{"formula": "Ti5Mo4Al", "sg": "P4/mmm", "xc": "r²SCAN", "reflectivity at 589 nm [%]": 52.11, "optical constant n at 589 nm": 3.153, "extinction coefficient at 589 nm": 3.014, "optical constant n at 193 nm": 1.051, "extinction coefficient at 193 nm": 2.550}
{"formula": "B2 NiTi", "sg": "Pm-3m", "xc": "LDA", "reflectivity at 589 nm [%]": 38.24, "optical constant n at 589 nm": 3.490, "extinction coefficient at 589 nm": 1.564, "optical constant n at 193 nm": 1.210, "extinction coefficient at 193 nm": 1.945}
{"formula": "ordered Hg0.5Zn0.5S0.75Te0.25", "sg": "P4mm", "xc": "GGA-PBEsol", "reflectivity at 589 nm [%]": 33.32, "optical constant n at 589 nm": 3.433, "extinction coefficient at 589 nm": 0.972, "optical constant n at 193 nm": 1.694, "extinction coefficient at 193 nm": 2.130}
{"formula": "CdPb3SSe3", "sg": "Amm2", "case": "Pm order", "xc": "GGA-PBEsol", "reflectivity at 589 nm [%]": 52.11, "optical constant n at 589 nm": 5.075, "extinction coefficient at 589 nm": 2.342, "optical constant n at 193 nm": 1.130, "extinction coefficient at 193 nm": 1.600}
{"formula": "MoSe3", "sg": "Imma", "xc": "GGA-PBEsol", "reflectivity at 589 nm [%]": 48.44, "optical constant n at 589 nm": 2.577, "extinction coefficient at 589 nm": 2.683, "optical constant n at 193 nm": 1.781, "extinction coefficient at 193 nm": 1.428}
{"formula": "BaIrPb", "sg": "P4/nmm", "case": "at 2 GPa", "xc": "GGA-PBEsol", "reflectivity at 589 nm [%]": 48.78, "optical constant n at 589 nm": 2.715, "extinction coefficient at 589 nm": 2.720, "optical constant n at 193 nm": 1.357, "extinction coefficient at 193 nm": 2.077}
{"formula": "Sn5SSe4", "sg": "C2/m", "case": "at 1.5 GPa", "xc": "TASK", "reflectivity at 589 nm [%]": 55.02, "optical constant n at 589 nm": 5.143, "extinction coefficient at 589 nm": 2.829, "optical constant n at 193 nm": 0.889, "extinction coefficient at 193 nm": 1.849}
{"formula": "PdAuSn", "sg": "F-43m", "xc": "SCAN", "reflectivity at 589 nm [%]": 64.87, "optical constant n at 589 nm": 1.169, "extinction coefficient at 589 nm": 2.933, "optical constant n at 193 nm": 1.210, "extinction coefficient at 193 nm": 1.657}
{"formula": "GeSe", "sg": "I4/mmm", "xc": "r2SCAN+rVV10", "reflectivity at 589 nm [%]": 62.51, "optical constant n at 589 nm": 4.635, "extinction coefficient at 589 nm": 4.207, "optical constant n at 193 nm": 0.930, "extinction coefficient at 193 nm": 1.478, "observed": "GeSe (Pnma): refractive index = 4.25 (at 589 nm)"}
{"formula": "Hf2Ni4ZnGa", "sg": "P-3m1", "xc": "WC", "reflectivity at 589 nm [%]": 47.47, "optical constant n at 589 nm": 2.740, "extinction coefficient at 589 nm": 2.623, "optical constant n at 193 nm": 1.305, "extinction coefficient at 193 nm": 2.268}
{"formula": "RuPtAl2", "sg": "P4/mmm", "xc": "LAK", "reflectivity at 589 nm [%]": 46.23, "optical constant n at 589 nm": 3.234, "extinction coefficient at 589 nm": 2.477, "optical constant n at 193 nm": 2.263, "extinction coefficient at 193 nm": 1.499}
{"formula": "HfSnS2Te2", "sg": "P-3m1", "xc": "rev-vdW-DF2", "reflectivity at 589 nm [%]": 25.86, "optical constant n at 589 nm": 2.618, "extinction coefficient at 589 nm": 1.018, "optical constant n at 193 nm": 1.782, "extinction coefficient at 193 nm": 2.329}